Zn2AgTi [Fm-3m, cubic], in the ZrAgZn2 lattice; GGA-PBEsol; density of states within about 0.2 eV of the Fermi level: 0.674 states/eV per atom; mean Fermi velocity: 3.154 10⁵ m/s